Calculations on the reaction HI* → H* + I* on Ir(111) precovered with 2.5 Me-amd per nm² (1.61 nm² cell, Me-amd: N,N'-dimethylacetamidinate) with optB88-vdW//rev-vdW-DF2 (remark: not checked against measurements) yield an energy of reaction with all species adsorbed separately of -1.59 eV.